- (001) ZrIr surface (Cmcm), 4.3 Å slab: r2SCAN surface energy 1.9 J/m2